Calculated properties

Calculations on the H2S + bare diamond(100)-(2×1) symmetric-dimer system (intact molecule, surface coverage 0.99 nm^-2) with RPBE-D3//r2SCAN+rVV10 (remark: the same calculation in r2SCAN+rVV10 missed its lab check; at best metastable, as a reacted form is lower in r2SCAN+rVV10) yield an adsorption energy (negative if bound) of -0.22 eV.

Calculations on AlH2(N(CH3)2) adsorbed on Al-terminated γ-TiAl(110) with optB88-vdW//rev-vdW-DF2 (remark: the same calculation in rev-vdW-DF2 missed its lab check) yield an adsorption energy E_ads (negative = bound) of -2.25 eV and an E_f (vs. Al(s), CH4(g), NH3(g), H2(g)) of -0.10 eV.

Calculations on SiMe3Cl adsorbed on chlorinated monoclinic HfO2(-111), with 2.3 terminal Cl and 6.9 bridging Cl per nm² (intact molecule, surface coverage 0.76 nm^-2) with r2SCAN+rVV10 (remark: not checked against measurements) yield an adsorption energy (negative if bound) of -0.41 eV.

Calculations on atomic N adsorbed on amorphous Al2O3 with 7.2 F per nm² (coverage of 0.90 nm⁻²) with RPBE-D3//r2SCAN+rVV10 (remark: not checked against measurements; one small patch, and a learned potential made the glass; the surface is metastable, as it has a lower form; a bond of the surface opens) yield an adsorption energy (negative if bound) of -2.11 eV and an adsorption energy using one-half the total energy of free N2 as the zero of 2.95 eV.

With HSE06-D3//r2SCAN+rVV10, we obtain for HNEt2 adsorbed on β-Si3N4(0001) with 6.0 NH2 and 6.0 NH per nm² (intact molecule, surface coverage 0.67 nm^-2) (remark: not checked against measurements) an adsorption energy (negative if bound) of -0.51 eV.

Calculations on B2H6 on OH-terminated 4H-SiC(0001), all top-layer Si dangling bonds capped by OH (intact molecule, surface coverage 1.02 nm^-2) with ωB97M-V//r2SCAN+rVV10 (remark: not checked against measurements; an idealized termination) yield an adsorption energy (negative if bound) of -0.28 eV.

Calculations on CH3CHCH2 adsorbed on W(110) with rev-vdW-DF2 (remark: this method missed its lab check) yield an adsorption energy E_ads (negative = bound) of -1.83 eV and an E_f (vs. CH4(g), H2(g)) of 1.00 eV.

With RPBE-D3//r2SCAN+rVV10, we obtain for HNEt2 adsorbed on Si(100)-(2×1), with one Cl on each dimer atom (coverage 0.85 per nm², intact) (remark: not checked against measurements) an adsorption energy (negative if bound) of -0.32 eV.

With r2SCAN+rVV10, we obtain for SF4 adsorbed on α-cristobalite SiO2(101) with 4.9 single silanols per nm² (coverage 0.61 per nm², intact) (remark: this method missed its lab check) an adsorption energy (negative if bound) of -0.55 eV.

Calculations on the SiBr3CH3 adsorbate on Mo(110) with rev-vdW-DF2 (remark: this method missed its lab check) yield an adsorption energy E_ads (negative = bound) of -1.03 eV and a formation energy with CH4(g), SiH4(g), HBr(g) and H2(g) as reference species of -3.27 eV.

With RPA@PBEsol//r2SCAN+rVV10, we obtain for NH3 adsorbate on a substrate-free MoS2 monolayer (intact molecule, surface coverage 0.72 nm^-2) (remark: not checked against measurements) an adsorption energy (negative if bound) of -0.09 eV.

With ωB97M-V//r2SCAN+rVV10, we obtain for acetone adsorbed on bare monoclinic WO3(001) (coverage 0.92 per nm², intact) an adsorption energy (negative if bound) of -1.38 eV.

With ωB97M-V//r2SCAN+rVV10, we obtain for SiH3(NMe2) adsorbed on bare GaAs(110) (intact molecule, surface coverage 0.74 nm^-2) (remark: the same calculation in r2SCAN+rVV10 missed its lab check) an adsorption energy (negative if bound) of -1.08 eV.

Calculations on Al(C2H5)3 adsorbed on Al/Ni-terminated NiAl(110) precovered with 6.4 CO per nm² (0.94 nm² cell) with optB88-vdW//rev-vdW-DF2 (remark: the same calculation in rev-vdW-DF2 missed its lab check on clean surfaces) yield an adsorption energy E_ads (negative = bound) of -1.00 eV.

Calculations on HMe-amd adsorbed on Cu(111) (HMe-amd: N,N'-dimethylacetamidine) with optB88-vdW//rev-vdW-DF2 (remark: the same calculation in rev-vdW-DF2 missed its lab check) yield an adsorption energy E_ads (negative = bound) of -1.09 eV and an E_form (ref. CH4(g), NH3(g), H2(g)) of 3.40 eV.

Calculations on SiHI3 adsorbed on Si-terminated NbSi2(10-12) with rev-vdW-DF2 (remark: this method missed its lab check; an adsorbate has partly split; some starts fell apart, so it may be short-lived) yield an adsorption energy E_ads (negative = bound) of -1.69 eV and an E_form (ref. HI(g), SiH4(g), H2(g)) of -3.70 eV.

Calculations on SiCl4/hydroxylated m-ZrO2(001), bridging OH density 7.5 nm⁻² (intact molecule, surface coverage 0.93 nm^-2) with RPBE-D3//r2SCAN+rVV10 (remark: not checked against measurements) yield an adsorption energy (negative if bound) of -1.04 eV.

Calculations on the MoOBr2 adsorbate on the Si termination of hexagonal MoSi2(10-11) with rev-vdW-DF2 (remark: this method missed its lab check) yield an adsorption energy E_ads (negative = bound) of -4.46 eV and an E_f (vs. Mo(s), HBr(g), H2O(g), H2(g)) of -3.53 eV.

Calculations on NbCl5 adsorbed on the hydroxylated anatase TiO2 (001) surface (4.7 terminal OH nm⁻²) (intact molecule, surface coverage 0.78 nm^-2) with HSE06-D3//r2SCAN+rVV10 (remark: not checked against measurements; the real surface's reconstruction is left out) yield an adsorption energy (negative if bound) of -1.60 eV.

Calculations on Ru(EtCp)(dmpd) adsorbed on Ru(0001) precovered with 7.5 NH per nm² (1.59 nm² cell, dmpd: 2,4-dimethylpentadienyl) with rev-vdW-DF2 (remark: this method missed its lab check on clean surfaces) yield an adsorption energy E_ads (negative = bound) of -0.84 eV.

With vdW-DF2, we obtain for BuPO3H2 adsorbed on bare RuO2(110) (intact molecule, surface coverage 0.85 nm^-2) (remark: the same calculation in r2SCAN+rVV10 missed its lab check; at best metastable, as a reacted form is lower in r2SCAN+rVV10) an adsorption energy (negative if bound) of -2.15 eV.

With vdW-DF2, we obtain for tBuNH2 adsorbed on bare Co(0001) (coverage 1.19 per nm², intact) (remark: the same calculation in r2SCAN+rVV10 missed its lab check) an adsorption energy (negative if bound) of -0.79 eV.

Calculations on the SiH3N(CH3)2 adsorbate on the NiSi(111) slab with mixed Ni–Si termination and a pre-existing adlayer of 1.7 CH2CHCH2 units per nm² (slab cell with a surface area of 1.16 nm²) with RPBE//rev-vdW-DF2 (remark: the same calculation in rev-vdW-DF2 missed its lab check on clean surfaces; an adsorbed state may be short-lived) yield an adsorption energy E_ads (negative = bound) of 0.35 eV.

Calculations on RhCp(CO)2 adsorbed on Rh(111) precovered with 5.7 NH per nm² (slab cell with a surface area of 1.57 nm²) with optB88-vdW//rev-vdW-DF2 (remark: the same calculation in rev-vdW-DF2 missed its lab check on clean surfaces) yield an adsorption energy E_ads (negative = bound) of -2.49 eV.